First-principles data

alpha-AlF3 (01-12), 5-fold coordinated site, reaction Al* + 3 F* + C2H6(g) → Al vacancy + AlF2(C2H5)(g) + HF(g) at a top Al atom (originally bonded to 5 F), 1.92 nm² cell by rev-vdW-DF2//r2SCAN+rVV10 (remark: r2SCAN+rVV10 missed its lab check on which materials etch) -> overall reaction energy, normalized per atom removed 6.52 eV
surface-fluorinated α-Al2O3(0001), 15.3 F nm⁻², reaction Al* + 3 F* + HI(g) → Al vacancy + AlF2I(g) + HF(g) at a top Al atom (originally bonded to 3 O and 3 F), 1.37 nm² cell by RPBE//r2SCAN+rVV10 (remark: r2SCAN+rVV10 missed its lab check on which materials etch) -> overall reaction energy, normalized per atom removed 2.72 eV